amorphous In-Ga oxide (In:Ga = 1:5), Ga atom (bonded to 5 O; 3.97 Å from the defect) at an O vacancy (charge +2; the missing O was bonded to 1 In and 2 Ga; nearest metals Ga at 2.2 Å, In at 2.3 Å, Ga at 2.7 Å, Ga at 2.9 Å and Ga at 3.3 Å)
functional: LAK on r2SCAN geometries
remark: such values missed their lab check; a learned potential made the glass
⁷¹Ga quadrupole coupling C_Q (eQV_zz/h): -8.2 MHz

a-Ga-Zn-O (cation ratio Ga:Zn = 2:1), Ga atom (bonded to 4 O; 3.20 Å from the defect) at an O vacancy (charge +2; the missing O was bonded to 2 Ga and 1 Zn; nearest metals Zn at 2.6 Å, Zn at 3.0 Å, Ga at 3.1 Å, Ga at 3.2 Å and Ga at 3.6 Å)
functional: HSE06 on r2SCAN geometries
remark: such values missed their lab check; a learned potential made the glass
⁷¹Ga quadrupole coupling C_Q (eQV_zz/h): 15.5 MHz

amorphous In-Ga-Zn oxide (In:Ga:Zn = 10:1:1), Ga atom (bonded to 4 O; 3.66 Å from the defect) at an O vacancy holding two H (charge 0; as two H on metals; the missing O was bonded to 3 In and 1 Ga; nearest metals Ga at 1.8 Å, In at 2.3 Å, In at 2.4 Å, In at 2.5 Å and In at 3.6 Å)
functional: DFT (r2SCAN)
remark: such values missed their lab check; a learned potential made the glass; includes a lasting rearrangement of the glass
⁷¹Ga quadrupole coupling C_Q (eQV_zz/h): 12.7 MHz
quadrupole asymmetry parameter η: 0.79

amorphous 1:2:1 indium-gallium-zinc oxide, Ga atom (bonded to 4 O; 3.50 Å from the defect) at an O vacancy (charge +2; the missing O was bonded to 1 In and 2 Zn; nearest metals Zn at 2.0 Å, In at 2.0 Å, Zn at 2.1 Å, Ga at 3.5 Å and In at 3.7 Å)
functional: LAK on r2SCAN geometries
remark: such values missed their lab check; a learned potential made the glass; includes a lasting rearrangement of the glass; the sign means little, as η is near 1
⁷¹Ga quadrupole coupling C_Q (eQV_zz/h): 18.9 MHz

a-Ga-Zn-O (cation ratio Ga:Zn = 1:5), Ga atom (bonded to 4 O; 3.72 Å from the defect) at an O vacancy holding one H (charge +1; as H on metal; the missing O was bonded to 4 Zn; nearest metals Zn at 1.6 Å, Zn at 2.0 Å, Zn at 2.1 Å, Zn at 2.9 Å and Zn at 3.5 Å)
functional: LAK on r2SCAN geometries
remark: such values missed their lab check; a learned potential made the glass
⁷¹Ga quadrupole coupling C_Q (eQV_zz/h): 7.8 MHz

a-In-Ga-O (cation ratio In:Ga = 1:2), Ga atom (bonded to 4 O; 3.52 Å from the defect) at an O vacancy (charge 0; the missing O was bonded to 2 In and 1 Ga; nearest metals In at 1.6 Å, Ga at 1.8 Å, In at 2.7 Å, Ga at 3.0 Å and Ga at 3.3 Å)
functional: DFT (r2SCAN)
remark: such values missed their lab check; a learned potential made the glass
⁷¹Ga quadrupole coupling C_Q (eQV_zz/h): 15.5 MHz
quadrupole asymmetry parameter η: 0.49

amorphous Ga2O3, Ga atom (bonded to 5 O at 1.87 to 2.09 Å) (the lower in coupling of 2 such), non-defective cell, melt-quench realization 6
functional: HSE06 on r2SCAN geometries
remark: such values missed their lab check; a learned potential made the glass
⁷¹Ga quadrupole coupling C_Q (eQV_zz/h): -28.1 MHz

amorphous 1:3:6 indium-gallium-zinc oxide, Ga atom (bonded to 4 O; 3.96 Å from the defect) at an O vacancy with one H 2.4 Å away (charge -1; as H on metal; the missing O was bonded to 2 In, 1 Ga and 1 Zn; the metals nearest to the vacant site are In at 1.7 Å, Ga at 1.9 Å, Zn at 2.3 Å, In at 2.6 Å and Zn at 3.4 Å)
functional: LAK on r2SCAN geometries
remark: such values missed their lab check; a learned potential made the glass; it may ionize in a larger cell; metals trap two of the electrons, and in HSE06 such forms are almost never as stable as charge +1
⁷¹Ga quadrupole coupling C_Q (eQV_zz/h): -25.7 MHz

amorphous 2:3:1 indium-gallium-zinc oxide, Ga atom (bonded to 4 O; 3.83 Å from the defect) at an O vacancy holding one H (charge -1; as H on metal; the missing O was bonded to 2 In, 1 Ga and 1 Zn; nearest metals In at 1.7 Å, Zn at 2.2 Å, Ga at 2.3 Å, In at 3.1 Å and Ga at 3.4 Å)
functional: LAK on r2SCAN geometries
remark: such values missed their lab check; a learned potential made the glass; it may ionize in a larger cell; metals trap two of the electrons, and in HSE06 such forms are almost never as stable as charge +1
⁷¹Ga quadrupole coupling C_Q (eQV_zz/h): -16.0 MHz

a-Ga-Zn-O (cation ratio Ga:Zn = 5:1), Ga atom (bonded to 4 O at 1.83 to 1.87 Å) (the higher in coupling of 2 such), non-defective cell, melt-quench realization 8
functional: HSE06 on r2SCAN geometries
remark: such values missed their lab check; a learned potential made the glass
⁷¹Ga quadrupole coupling C_Q (eQV_zz/h): 20.1 MHz

amorphous 3:2:1 indium-gallium-zinc oxide, Ga atom (with a share of the trapped electrons; neighbours O at 1.90, 1.92 and 2.12 Å; nearest metal Zn at 2.34 Å; 1.74 Å from the defect) at an O vacancy (charge 0; the missing O was bonded to 1 In, 1 Ga and 2 Zn; nearest metals Ga at 1.7 Å, Zn at 2.0 Å, In at 2.4 Å, Zn at 2.5 Å and Ga at 3.2 Å)
functional: LAK on r2SCAN geometries
remark: such values missed their lab check; a learned potential made the glass
⁷¹Ga quadrupole coupling C_Q (eQV_zz/h): 31.0 MHz
quadrupole asymmetry parameter η: 0.55

amorphous Ga-Zn oxide (Ga:Zn = 1:1), Ga atom (bonded to 4 O; 2.39 Å from the defect) at interstitial H (charge +1; as a hydroxyl; nearest metals Ga at 2.4 Å, Ga at 2.5 Å, Ga at 2.6 Å, Zn at 2.9 Å and Zn at 3.1 Å)
functional: LAK on r2SCAN geometries
remark: such values missed their lab check; a learned potential made the glass; includes a lasting rearrangement of the glass
⁷¹Ga quadrupole coupling C_Q (eQV_zz/h): -25.7 MHz